First-principles data

Sn4Sr4O11 in Pm, monoclinic
functional: DFT (r2SCAN)
spontaneous polarisation: 2.7 μC/cm²
switching barrier upper bound: 18.1 meV/atom
polar well depth upper bound: 18.1 meV/atom
ideal switching field upper bound: 118 MV/cm
non-polar reference's energy above the crystal: 18.1 meV/atom

In2BaF8 in C2/m, monoclinic
functional: hybrid DFT (HSE06)
electronic permittivity: 2.51
refractive index: 1.58
birefringence: 0.023
reflectance below the gap: 0.051
electronic polarisability: 11.3 Å³ per formula unit